| Formula | Symmetry | Theory | Remark | Mixing enthalpy with respect to Cmcm La₃IrO₇ and Cmcm Y₃IrO₇ [meV/atom] |
|---|---|---|---|---|
| LaY5Ir2O14 | C2/m | HISS | doubtful: it includes the strain energy of another functional's geometry | -16.18 |